Relaxed structures from a DFT study of N on O's site next to Sn on In's site in In2O3 (Ia-3)

They can include metastable forms, forms that only their symmetry keeps from distorting, and reference structures, such as a clean host or a free molecule. Many lattices were held, and may come from another functional. Learned potentials proposed many of the starting structures, and made any amorphous part.

A supercell with the defect (31 In, 1 N, 47 O and 1 Sn atoms, charge +1, net moment 1 μB), relaxed in r2SCAN:
80
Lattice="0 10.157 0 0 0 -10.157 -10.157 0 0" pbc="T T T"
In -2.552 2.203 -10.152
Sn -0.017 0.017 -10.14
In -7.614 2.892 -10.143
O -1.441 8.879 -9.265
O -6.476 1.355 -9.205
O -3.643 3.748 -9.185
O -8.718 6.453 -9.197
O -0.921 1.404 -8.849
O -9.197 3.674 -8.808
O -4.112 6.511 -8.821
O -6.071 8.721 -8.833
O -3.723 0.975 -8.735
O -6.422 4.121 -8.73
O -1.338 6.081 -8.735
N -8.921 9.315 -8.661
In -5.073 2.554 -7.96
In -0.007 7.616 -7.944
In -7.239 0.023 -7.607
In -2.213 -0.001 -7.606
In -7.959 5.084 -7.606
In -2.881 5.092 -7.613
In -10.15 2.548 -7.262
In -5.089 7.61 -7.272
O -8.827 0.962 -6.487
O -1.338 4.115 -6.511
O -6.423 6.05 -6.499
O -3.755 9.186 -6.512
O -6.045 1.432 -6.419
O -4.11 3.657 -6.421
O -9.192 6.499 -6.412
O -0.995 8.736 -6.424
O -1.425 1.346 -6.068
O -8.729 3.734 -6.038
O -3.657 6.418 -6.048
O -6.508 8.82 -6.041
In -5.079 -0.001 -5.076
In -7.615 2.197 -5.07
In -2.544 2.885 -5.087
In -5.078 5.078 -5.08
In -0.001 5.079 -5.075
In -7.62 7.275 -5.07
In -2.551 7.955 -5.078
In -0.01 10.155 -5.072
O -3.644 1.333 -4.112
O -6.499 3.733 -4.112
O -1.428 6.42 -4.109
O -8.742 8.81 -4.065
O -9.189 1.419 -3.712
O -0.97 3.646 -3.741
O -3.736 4.108 -3.657
O -6.05 6.498 -3.742
O -4.113 8.727 -3.742
O -6.418 0.97 -3.646
O -8.821 6.046 -3.639
O -1.342 9.192 -3.646
In -5.068 2.54 -2.887
In -0.011 7.612 -2.878
In -7.272 5.06 -2.55
In -7.961 0.009 -2.537
In -2.196 5.073 -2.547
In -2.891 10.142 -2.542
In -0.001 2.551 -2.197
In -5.074 7.603 -2.211
O -1.299 0.893 -1.369
O -8.81 4.092 -1.415
O -3.73 6.038 -1.428
O -6.443 9.181 -1.429
O -4.077 1.42 -1.349
O -6.044 3.638 -1.338
O -0.961 6.497 -1.34
O -9.24 8.77 -1.255
O -1.42 3.713 -0.971
O -6.493 6.4 -0.987
O -3.677 8.808 -0.975
O -8.788 1.313 -0.908
In -5.075 0.002 -0.008
In -5.071 5.07 -0.004
In 0 5.083 0.001
In -2.55 7.273 -0.011
In -7.572 7.923 -0.023

A supercell with the defect (31 In, 1 N, 47 O and 1 Sn atoms, charge +1, net moment 1 μB), relaxed in HSE06:
80
Lattice="0 10.157 0 0 0 -10.157 -10.157 0 0" pbc="T T T"
In -2.552 2.203 -10.151
In -10.155 5.085 -10.156
Sn -0.022 0.018 -10.141
In -7.612 2.89 -10.138
O -1.442 8.881 -9.269
O -6.471 1.354 -9.197
O -3.64 3.748 -9.179
O -8.715 6.461 -9.192
O -0.923 1.402 -8.848
O -9.189 3.681 -8.805
O -4.107 6.512 -8.825
O -6.095 8.72 -8.838
O -3.724 0.979 -8.738
O -6.418 4.115 -8.731
O -1.335 6.087 -8.738
N -8.941 9.335 -8.642
In -5.071 2.553 -7.957
In -0.007 7.615 -7.941
In -7.245 0.03 -7.601
In -7.954 5.086 -7.604
In -2.877 5.093 -7.614
In -2.216 10.156 -7.608
In -10.146 2.549 -7.26
In -5.093 7.611 -7.278
O -8.826 0.979 -6.468
O -1.336 4.11 -6.51
O -6.421 6.057 -6.499
O -3.758 9.18 -6.516
O -6.049 1.433 -6.418
O -4.102 3.659 -6.421
O -9.185 6.5 -6.411
O -1.001 8.738 -6.426
O -1.426 1.344 -6.074
O -3.658 6.418 -6.057
O -8.727 3.74 -6.041
O -6.507 8.822 -6.047
In -5.079 -0.001 -5.076
In -0.011 0.002 -5.069
In -7.616 2.201 -5.065
In -2.544 2.882 -5.088
In -5.078 5.077 -5.083
In 0 5.079 -5.075
In -7.62 7.28 -5.069
In -2.551 7.953 -5.082
O -3.643 1.331 -4.105
O -6.496 3.734 -4.106
O -1.428 6.419 -4.106
O -8.746 8.812 -4.06
O -9.185 1.419 -3.701
O -0.975 3.646 -3.741
O -3.737 4.101 -3.66
O -6.055 6.496 -3.747
O -4.105 8.726 -3.747
O -6.417 0.975 -3.645
O -8.821 6.053 -3.637
O -1.342 9.186 -3.647
In -5.066 2.538 -2.884
In -0.014 7.612 -2.877
In -7.273 5.056 -2.553
In -7.96 0.01 -2.537
In -2.197 5.071 -2.55
In -2.891 10.138 -2.541
In -0.001 2.553 -2.194
In -5.07 7.598 -2.22
O -1.3 0.892 -1.363
O -8.809 4.087 -1.41
O -3.729 6.041 -1.43
O -6.444 9.17 -1.436
O -4.073 1.415 -1.348
O -6.049 3.633 -1.337
O -0.965 6.493 -1.342
O -9.235 8.773 -1.246
O -1.418 3.712 -0.976
O -6.484 6.39 -1
O -3.686 8.806 -0.982
O -8.794 1.312 -0.904
In -5.079 0 -0.008
In -5.067 5.066 -0.005
In -2.55 7.274 -0.016
In -7.566 7.907 -0.041

A supercell with the defect (31 In, 1 N, 47 O and 1 Sn atoms, charge +1, net moment 1 μB), relaxed in PBEsol:
80
Lattice="0 10.157 0 0 0 -10.157 -10.157 0 0" pbc="T T T"
In -2.55 2.203 -10.152
In -5.075 5.078 -10.156
Sn -0.005 0.015 -10.135
In -7.612 2.896 -10.142
O -1.44 8.878 -9.26
O -6.472 1.358 -9.203
O -3.644 3.749 -9.183
O -8.717 6.436 -9.195
O -0.923 1.406 -8.845
O -9.193 3.673 -8.806
O -4.105 6.509 -8.817
O -6.051 8.726 -8.827
O -3.721 0.98 -8.736
O -6.42 4.119 -8.729
O -1.334 6.086 -8.736
N -8.886 9.279 -8.702
In -5.071 2.554 -7.961
In -10.153 7.624 -7.949
In -7.243 0.018 -7.616
In -7.958 5.081 -7.603
In -2.879 5.093 -7.613
In -2.212 10.155 -7.607
In -10.152 2.548 -7.262
In -5.085 7.61 -7.267
O -8.83 0.957 -6.495
O -1.339 4.111 -6.508
O -6.423 6.051 -6.494
O -3.752 9.185 -6.505
O -6.052 1.428 -6.422
O -4.106 3.659 -6.421
O -9.19 6.493 -6.414
O -0.997 8.735 -6.426
O -1.423 1.345 -6.069
O -8.731 3.727 -6.04
O -3.659 6.418 -6.048
O -6.508 8.818 -6.044
In -7.612 2.195 -5.07
In -2.545 2.884 -5.086
In -5.08 5.077 -5.078
In -0.002 5.077 -5.074
In -7.621 7.273 -5.071
In -2.554 7.956 -5.076
In -5.081 10.156 -5.075
In -0.013 10.152 -5.074
O -3.647 1.334 -4.107
O -6.5 3.733 -4.107
O -1.43 6.418 -4.108
O -8.747 8.809 -4.071
O -9.187 1.417 -3.72
O -0.974 3.647 -3.74
O -3.737 4.105 -3.658
O -6.055 6.495 -3.736
O -4.115 8.729 -3.739
O -6.419 0.973 -3.647
O -8.823 6.048 -3.642
O -1.346 9.188 -3.649
In -5.069 2.542 -2.885
In -0.016 7.608 -2.883
In -7.963 0.006 -2.541
In -7.274 5.067 -2.544
In -2.2 5.072 -2.545
In -2.892 10.142 -2.541
In 0 2.55 -2.198
In -5.082 7.607 -2.205
O -1.298 0.896 -1.368
O -8.81 4.091 -1.413
O -3.736 6.043 -1.425
O -6.446 9.184 -1.421
O -4.076 1.421 -1.349
O -6.046 3.65 -1.338
O -0.969 6.493 -1.342
O -9.245 8.771 -1.278
O -1.418 3.714 -0.975
O -6.502 6.418 -0.976
O -3.678 8.809 -0.977
O -8.783 1.319 -0.917
In -5.073 0.005 -0.007
In -0.001 5.082 0.001
In -2.55 7.273 -0.011
In -7.588 7.945 -0.001

A supercell with the defect (31 In, 1 N, 47 O and 1 Sn atoms, charge +1, net moment 1 μB), relaxed in RPBE:
80
Lattice="0 10.157 0 0 0 -10.157 -10.157 0 0" pbc="T T T"
Sn -0.006 0.015 -10.134
In -2.549 2.203 -10.15
In -7.613 2.896 -10.143
O -1.45 8.885 -9.265
O -6.482 1.352 -9.209
O -3.632 3.756 -9.187
O -8.709 6.435 -9.197
O -0.919 1.417 -8.852
O -9.197 3.663 -8.813
O -4.112 6.521 -8.823
O -6.05 8.716 -8.833
O -3.727 0.976 -8.725
O -6.415 4.124 -8.719
O -1.331 6.081 -8.727
N -8.897 9.291 -8.684
In -5.072 2.555 -7.963
In -10.155 7.623 -7.949
In -7.237 0.019 -7.617
In -7.961 5.082 -7.604
In -2.88 5.094 -7.613
In -2.211 10.154 -7.607
In -10.151 2.548 -7.261
In -5.087 7.61 -7.266
O -8.834 0.95 -6.51
O -1.332 4.117 -6.52
O -6.418 6.047 -6.505
O -3.76 9.189 -6.518
O -6.046 1.44 -6.416
O -4.11 3.649 -6.416
O -9.195 6.506 -6.407
O -0.994 8.724 -6.42
O -1.432 1.339 -6.066
O -8.72 3.733 -6.036
O -3.649 6.413 -6.043
O -6.52 8.825 -6.039
In -5.08 -0.001 -5.075
In -7.612 2.192 -5.071
In -2.544 2.885 -5.088
In -5.08 5.077 -5.078
In -0.002 5.077 -5.074
In -7.621 7.272 -5.07
In -2.554 7.957 -5.075
In -0.011 10.15 -5.075
O -3.634 1.328 -4.113
O -6.51 3.738 -4.113
O -1.439 6.413 -4.112
O -8.735 8.815 -4.072
O -9.191 1.426 -3.726
O -0.969 3.634 -3.746
O -6.051 6.505 -3.743
O -4.119 8.719 -3.744
O -6.412 0.968 -3.635
O -3.742 4.11 -3.648
O -8.828 6.043 -3.629
O -1.339 9.192 -3.638
In -5.068 2.542 -2.887
In -0.014 7.609 -2.882
In -7.963 0.008 -2.538
In -7.272 5.064 -2.545
In -2.197 5.072 -2.545
In -2.892 10.143 -2.541
In -0.003 2.547 -2.196
In -5.082 7.606 -2.204
O -1.291 0.892 -1.38
O -8.816 4.093 -1.424
O -3.741 6.038 -1.437
O -6.44 9.186 -1.432
O -4.079 1.431 -1.344
O -6.041 3.635 -1.332
O -0.963 6.504 -1.335
O -9.248 8.758 -1.266
O -1.428 3.72 -0.971
O -6.513 6.408 -0.974
O -3.668 8.814 -0.973
O -8.772 1.311 -0.912
In -5.072 0.005 -0.009
In -5.075 5.078 0
In -0.001 5.082 0.001
In -2.549 7.271 -0.011
In -7.587 7.945 -0.005
